rhombohedral KRhSe₂(112̄0) slab (R3m), 7.7 Å thin film | GGA-PBEsol | CBM depth below vacuum: 3.4 eV
TiIr4Al5 (P4/mmm), (110) surface, 6.2 Å film | r²SCAN | work function φ: 4.8 eV
hexagonal TiCo₆Sn₆ (P6/mmm) | GGA-PBEsol | mean atomic volume: 15 Å³ per atom
Li3SbNi2O6 (C2/m), neutral Ni vacancy, 36-atom cell | r²SCAN | average nearest-neighbor outward relaxation at the defect site: 0.163 Å | largest displacement of a host atom: 0.256 Å
trigonal BaLaAl₂Ge₂ (P3̄m1) | HSE | density of states N(E) averaged over approximately E_F ± 0.4 eV: 0.363 states/eV per atom
Zr2SnMo3Se12 (P312) | rev-vdW-DF2 | net spin moment: 0.0 μB/atom
trigonal Cs₃H₂F (P3̄m1), Csᵢ[0], pure-element reservoirs, 24-atom supercell | r²SCAN | ΔE_f: 2.9 eV
monoclinic Ba₄Ca₅Se₃Te₆ (C2) | PET-MAD-S 1.6 (machine-learned potential) | bulk modulus K: 38 GPa
monoclinic MgP₄ (P2₁/c) | HSE | computed energy gap: 1.2 eV
tetragonal CaPt₃Si(100) slab (I4mm), 4.0 Å thin film | HSE03 | surface energy σ: 1.3 J/m^2
layered perovskite Sr₂RuO₄ (I4/mmm), P_Ru, 1/5 substitution | r²SCAN | a-axis lattice constant: 3.815 Å | c: 12.71 Å | average distance from the impurity site to the 6 nearest atoms: 1.741 Å | change in cell volume per atom: -2.480 %
Cu2HgSnTe4 (I-42m), Ge substituting for Sn, 1 in 4 | LDA (remark: doubtful: it includes the strain energy of another functional's geometry) | energy of substitution: 0.3 eV
monoclinic ScSnF₅ (C2/c) | GGA-PBEsol | computed width of the largest electronic gap close to E_F: 3.873 eV | computed energy separation between the highest filled and lowest empty states: 3.873 eV
AgBSe₂, Ag_Se[0] (3-fold site) in a sheet, 32-atom supercell | r²SCAN (remark: doubtful) | ionization potential: 4.5 eV
monoclinic Si₃CN₄ (Pm) | vdW-DF3-opt1 (remark: doubtful: it includes the strain energy of another functional's geometry) | alloy formation enthalpy from the Pnnm parent compounds CN and SiN: 172.2 meV atom⁻¹
FeRhCoGa (F-43m), (110) surface, 8.2 Å film | optPBE-vdW | work function φ: 4.9 eV
Sc3CuO (Cmcm), neutral O vacancy, 30-atom cell | r²SCAN | density of states N(E) averaged over approximately E_F ± 0.4 eV: 0.829 states/eV per atom
MgSnN2, (100) film, about 9 Å thick ({10-10} on the underlying hexagonal axes) | MGGAC | computed energy gap: 0.7 eV
tetragonal Ti₆MoCu (I4/mmm) | r²SCAN | density of states N(E) averaged over approximately E_F ± 0.4 eV: 1.199 states/eV per atom
monoclinic Ta₂Co₃Cu₃(010) slab (Cm), 3.6 Å thin film | HISS | net spin moment: 0.3 μB/atom
hexagonal Ti₂WMoTe₈ (P6̄m2), Te_W[0], 48-atom supercell | OFR2 | density of states N(E) averaged over approximately E_F ± 0.4 eV: 0.458 states/eV per atom
orthorhombic Al₂Se₃(110) slab (Imm2), 10.9 Å thin film | HSE | surface energy σ: 0.4 J/m^2
monoclinic NbWGe₄(100) slab (C2/m), 12.5 Å thin film | GGA-PBEsol | work function φ: 4.3 eV
trigonal ZrNb₃CN₃ (P3m1), O_N (site 1 of 3), 1/12 substitution | MS-B86bl | density of states N(E) averaged over approximately E_F ± 0.4 eV: 0.360 states/eV per atom
orthorhombic YRuSn₂(001) slab (Cmcm), 14.7 Å thin film | MS0 | density of states N(E) averaged over approximately E_F ± 0.2 eV: 0.502 states/eV per atom
Zr₂PdAl, (110)-oriented slab, ~11 Å thick, outermost Al replaced by In | LDA | density of states N(E) averaged over approximately E_F ± 0.2 eV: 0.772 states/eV per atom
Ag2Zn2TeO6 (C2/m) | LDA | electron band mass: 0.48 m_0
hexagonal FeCoSi (P6̄2m) | HISS | net spin moment: 1.2 μB/atom
Ta5Nb3C4 (Cm), neutral Nb vacancy (site 1 of 3), 36-atom cell, from the pure elements | PET-OMat-S (machine-learned potential) | ΔE_f: 4.1 eV
MgAg2Cu (I-4m2) | PET-OMat-S (machine-learned potential) (remark: without LO-TO splitting) | ω_max(Γ): 241 cm^-1
tetragonal TaWIr₆ (P4/mmm), Ir_Ta[0], pure-element reservoirs, 32-atom supercell | r²SCAN | ΔE_f: 3.3 eV
ilmenite-type MgTiO₃, Ag_Mg, 1/8 substitution | BLYP (remark: doubtful: it includes the strain energy of another functional's geometry) | energy of substitution: 6.8 eV